First-principles data

r2SCAN+rVV10 on rescaled r2SCAN geometries predicts that chlorine trapped by the gold vacancy in AuAl2 (Fm-3m) (Cl next to 8 Al, including the vacancy's formation, Cl taken from HCl with release of H2, removed Au referred to the pure element) (remark: not checked against measurements) has a solution energy (without zero-point energy) of 3.27 eV. HSE predicts that F-decorated O vacancy near the interface of amorphous HfO2 on amorphous In3GaZn2O8 (0.1 Å into the amorphous HfO2 from interface 1) (remark: one site in one model) has a net spin moment (charge state +1) of 0.00 μB, a length of the F atom's shortest bond, to Zn (charge state +1) of 2.066 Å and an intrinsic atomic orbital (IAO) charge of the F atom (charge state +1) of -0.60 e. r²SCAN predicts that a Zn atom (bonded to 5 O; 3.43 Å from the defect) at an O vacancy (charge 0; the missing O was bonded to 2 In and 1 Ga; nearest metals Ga at 1.6 Å, In at 1.8 Å, In at 2.4 Å, Ga at 3.3 Å and Zn at 3.4 Å) in a-InGaZnO4 obtained at a quenching rate of 3 K ps⁻¹ (remark: such values missed their lab check; a learned potential made the glass) has a quadrupole coupling C_Q of ⁶⁷Zn of -20.7 MHz and a field-gradient asymmetry η of 0.51. DD-PBE0 on HSE06 geometries predicts that interstitial Fe in alpha-Al2O3 (R-3c) (charge -1, spin 1/2, about C1 symmetry, nucleus: O with 4 Al at 1.87 to 1.98 Å, 2.53 Å from the atom with the most spin) (remark: this charge is never the stable one) has an isotropic ¹⁷O hyperfine coupling a of -21.9 MHz, an axial ¹⁷O hyperfine coupling b (A∥ = a + 2b) of -2.99 MHz, a quadrupole coupling eQVzz/h of ¹⁷O of 2.50 MHz and a net spin on the atom (in its Voronoi cell) of 0.021 electrons. ωB97X-D3(BJ) predicts that the reactant complex of the gas-phase protolysis Pt(acac)2 + CH3OH → Pt(CH3O)(acac) + Hacac (singlet; Hacac: acetylacetone (enol), acac: acetylacetonate) has a Pt-O distance (bond that the reaction breaks) of 1.98 Å, a Pt-O Mayer bond order (bond that the reaction breaks) of 1.19, a H-O distance (bond that the reaction breaks) of 0.97 Å, a H-O Mayer bond order (bond that the reaction breaks) of 0.95, a Pt-O distance (bond that the reaction forms) of 3.97 Å and a Pt-O Mayer bond order (bond that the reaction forms) of 0.00. r2SCAN+rVV10//rev-vdW-DF2 gives the formation of adsorbed 1,5-cyclooctadiene and H* from cyclo[CH2CH2CH2CHCH2CH2CHCH]* on Rh(111) (cod: 1,5-cyclooctadiene) (remark: not checked against measurements; the slab's lower magnetic state isn't used) a reaction energy (each species adsorbed separately) of -0.43 eV. DD-r2SCAN predicts that the point defect Bi_Si in quartz (SiO2) (P3221) (net spin 1 μB at charge 0 and 0 μB at charge -1) (remark: such values missed their lab check) has a relaxation energy (charge 0, from the geometry of charge -1) of 1.48 eV and a relaxation energy (charge -1, from the geometry of charge 0) of 1.54 eV. r2SCAN+rVV10//rev-vdW-DF2 predicts that the surface reaction TiBr4_ads + H_ads → TiBr3_ads + HBr_ads on Al-terminated Al3Ti(110) (remark: the same calculation in rev-vdW-DF2 missed its lab check; may include the slab's own magnetism; the program warned about an electronic state; only an estimate, as no saddle converged) has an activation barrier from the separately adsorbed reactants of 1.72 eV. ωB97M-V//r2SCAN+rVV10 predicts that AlEt3 adsorbed on β-Si3N4(0001) with 6.0 F and 6.0 NH per nm² (coverage 0.67 per nm², intact) (remark: not checked against measurements; counts from the monomer, though the vapour can be largely dimers; at best metastable, as a reacted form is lower in r2SCAN+rVV10) has an adsorption energy (negative if bound) of -0.95 eV. r2SCAN on HSE06 geometries predicts that Si on Zn's site next to a vacancy of Zn in wurtzite ZnO (P63mc) (charge +2, spin 1, about Cs symmetry, nucleus: Zn with 4 O at 1.93 to 2.01 Å, 2.01 Å from the atom with the most spin, mean of 2 alike) (remark: the isotropic part lacks core polarization) has an isotropic ⁶⁷Zn hyperfine coupling a of -9.88 MHz and an axial ⁶⁷Zn hyperfine coupling b (A∥ = a + 2b) of 1.33 MHz. PBEsol on r2SCAN+rVV10 geometries gives anatase-type TiO2 with Ge occupying 2 of the Ti sites in 8 formula units (one quasi-random cell, stress-free, space group C2/m, the ideal anatase cell's axes a ≤ b) (remark: this method missed its lab check) an optical permittivity along a of 6.06, an optical permittivity along b of 6.04 and an optical permittivity along c of 5.81. B2GP-PLYP-D3(BJ)//ωB97X-D3(BJ) predicts that the gas-phase ion-pair formation e⁻ + Ru(allyl) → Ru⁺ + allyl⁻ + e⁻ (remark: not checked against measurements; an atom's spin-orbit lowering may be too small) has a thermochemical threshold energy at 0 K of 9.56 eV. B2GP-PLYP-D3(BJ)//ωB97X-D3(BJ) predicts that gaseous AsMe2Ph (name: dimethyl(phenyl)arsine) (remark: not checked against measurements) has a vertical ionization energy of 8.53 eV and an adiabatic ionization energy of 7.68 eV. r2SCAN+rVV10 on rescaled rev-vdW-DF2 geometries gives Pd in place of one Mo atom 4.4 Å below the Mo(110) surface (remark: the same calculation in rev-vdW-DF2 missed its lab check on pure metals) a substitution energy (Pd taken from solid Pd, Mo returned to solid Mo) of 0.94 eV. r2SCAN-D4//ωB97X-D3(BJ) gives O atom loss from gaseous SeO(OH)2 to form Se(OH)2 (remark: not checked against measurements) a bond dissociation energy at 0 K of 4.29 eV. ωB97M-V//ωB97X-D3(BJ) gives the gas-phase dissociation NHiPr⁺ (rearranged) → MeCH=NH⁺ + CH3 (parent molecule: isopropylaminyl radical) (remark: not checked against measurements) a dissociation energy at 0 K of 5.32 eV. rev-vdW-DF2 predicts that the band of the bend of OH bonded to two Hf (the highest in wavenumber of 4 such; one mode per cell) at the reacting site before the step (O)2HfCl2* + H2O → (O)2HfCl(OH)* + HCl (earlier: HfCl4 binds at O-H and loses Cl as HCl, then the grafted group loses Cl as HCl to another O-H) on OH-covered monoclinic HfO2(-111) (2.3 terminal OH nm⁻², 2.3 bridging OH nm⁻²) (1.3 nm² cell) (remark: not checked against measurements) has an infrared intensity (per cell, field normal to the surface) of 1.1 km/mol. r²SCAN gives C (Fd-3m) (in compression along [100], other stresses relaxed) a volume change (at 12% compressive strain) of -8.2 %, a volume change (at 14% compressive strain) of -9.3 %, a volume change (at 16% compressive strain) of -10.3 %, a volume change (at 18% compressive strain) of -11.0 %, a volume change (at 20% compressive strain) of -11.6 % and a volume change (at 22% compressive strain) of -12.1 %. ωB97M-V//ωB97X-D3(BJ) gives the gas-phase dissociation PH2(OiPr)⁺ → PH2 + OiPr⁺ (rearranged) (remark: not checked against measurements) a dissociation energy at 0 K of 0.39 eV. ωB97M-V/SMD//B3LYP-D4 gives the second transition state in the aqueous cleavage of the Si-Si bond of Si(SiH3)2(OH)-SiH3 (a cluster model of silicon) by NH2O⁻ (3 further explicit waters, etchant at 1 mol/L, associative path; at this point: Si-Si breaks) a Si-Si Wiberg bond order (bond to the leaving group) of 0.09, an intrinsic atomic orbital charge on the central Si of 1.01 e and an intrinsic atomic orbital charge on the leaving Si of -0.27 e. r²SCAN predicts that the point defect Ba_Ge in Ge has a distance from the Ba atom to its nearest neighbour, Ge (charge 0) of 2.87 Å, a displacement of the Ba atom from the lattice site (charge 0) of 1.37 Å, a distance from the Ba atom to its nearest neighbour, Ge (charge -1) of 3.11 Å, a displacement of the Ba atom from the lattice site (charge -1) of 1.35 Å, a distance from the Ba atom to its nearest neighbour, Ge (charge -2) of 3.11 Å and a displacement of the Ba atom from the lattice site (charge -2) of 1.35 Å. r²SCAN predicts that Rh2MoO6 (P42/mnm) (r2SCAN structure) (remark: it has a gap, or nearly one, in some functional, so may be no metal) has a ballistic conductance per area (across the (001) plane) of 0.139 ×10¹⁵ S/m², a ballistic conductance per area (across the (100) plane) of 0.108 ×10¹⁵ S/m², a ballistic conductance per area (across the (110) plane) of 0.118 ×10¹⁵ S/m², a ballistic conductance per area (across the (101) plane) of 0.117 ×10¹⁵ S/m² and a ballistic conductance per area (across the (111) plane) of 0.120 ×10¹⁵ S/m². RPBE predicts that Cl solute at the Rh(111)∥bcc-Ta(110) CSL interface (one solute atom per 0.75 nm², matched at 6:5 surface cells, rotated by 19.5°, Ta strained by -0.4% and -2.4%) (remark: the same calculation in r2SCAN missed its lab check; an idealized interface, with no sites tried inside the Ta; the conductor would break within itself first) has a Rice-Wang change in the work of separation per solute atom (negative if embrittling) (solute on the Rh fracture surface) of -3.99 eV. DD-RSH-CAM gives the point defect Ti_Hf in ordered Hf0.5Zr0.5O2 (P-1) (an ordered alloy) (remark: this method missed its lab check on levels) a zero phonon line (hole capture at charge -1) of 4.12 eV, a relaxation energy (hole capture at charge -1) of 1.11 eV, a mean phonon energy (hole capture at charge -1) of 75 meV, a lower bound on the Huang Rhys factor (hole capture at charge -1) of 14.9, a classical barrier to nonradiative capture (hole capture at charge -1) of 2.04 eV and an emission peak if radiative (hole capture at charge -1) of 3.01 eV. scalar-relativistic LDA predicts that the aluminum–cesium neutral-atom pair in isolation (lowest electronic state found, relative to the separate atoms) (remark: not checked against measurements) has an interaction energy (1.2 Å apart) of 69.05 eV, an interaction energy (1.3 Å apart) of 49.43 eV, an interaction energy (1.4 Å apart) of 35.15 eV, an interaction energy (1.5 Å apart) of 24.84 eV, an interaction energy (1.6 Å apart) of 17.49 eV and an interaction energy (1.8 Å apart) of 8.592 eV. r²SCAN predicts that 1/6[11-2](111) slip in GaAs (F-43m) (in the glide set, under 2% tensile biaxial strain in the plane) (remark: not checked against measurements) has a unstable stacking fault energy (relaxed only along the normal) of 1222 mJ/m², a fraction of the slip at the energy's maximum (relaxed only along the normal) of 0.5, a greatest restoring stress (relaxed only along the normal) of 16.84 GPa and a fault energy after the whole slip (relaxed only along the normal) of 65.1 mJ/m². r2SCAN ΔSCF on r2SCAN+rVV10 geometries gives a Cl atom (bonded to Ti of the surface) of the adsorbed product of the step MoO2Cl2 → MoO2Cl* + Cl* on clean anatase TiO2(101) (coverage 0.86 per nm²) (remark: not checked against measurements; the product may have lower forms) a core-level Cl 2p3/2 binding-energy shift (relative to Cl bonded to Mo in gaseous MoO2Cl2) of -3.39 eV, an initial-state part of the Cl 2p3/2 shift (relative to Cl bonded to Mo in gaseous MoO2Cl2) of -1.78 eV and a final-state (screening) part of the Cl 2p3/2 shift (relative to Cl bonded to Mo in gaseous MoO2Cl2) of -1.61 eV. RPBE on r2SCAN+rVV10 geometries predicts that one Cu atom on free-standing pristine monolayer 1H-MoS2 (remark: not checked against measurements) has a barrier to pass through the sheet from where it lands of 4.48 eV. scalar-relativistic r2SCAN gives an isolated pair of neutral Rb and Ba atoms (lowest electronic state found) a highest occupied orbital energy (3.75 Å apart) of -1.99 eV and a highest occupied orbital energy (4 Å apart) of -2.33 eV. HISS gives the point defect Ni_Si in zinc-blende Si0.5Ge0.5 (an ordered alloy, net spin 1 μB at charge -1 and 2 μB at charge -2) (remark: the spin is unsure; the carrier changes its orbital on the way; such barriers missed their lab check, and real ones can be far lower) a classical capture barrier from the configuration-coordinate curves (electron capture at charge -1) of 0.64 eV, a Marcus capture barrier (electron capture at charge -1) of 0.53 eV and a Marcus capture barrier (hole capture at charge -2) of 0.81 eV. ωB97M(2)//PBE0-D3(BJ) gives the gas-phase reaction SiH2I2 → SiH2I + I a bond dissociation enthalpy at 298 K of 302.0 kJ/mol. GGA-PBEsol predicts that C interstitial migration in TiN (path: the lowest for long-range travel) (remark: not checked against measurements) has a lowest principal value of the saddle's elastic dipole less the ground state's orientation average (positive if it expands the crystal) of -13.4 eV, a middle principal value of the saddle's elastic dipole less the ground state's orientation average (positive if it expands the crystal) of -3.0 eV and a highest principal value of the saddle's elastic dipole less the ground state's orientation average (positive if it expands the crystal) of 8.2 eV.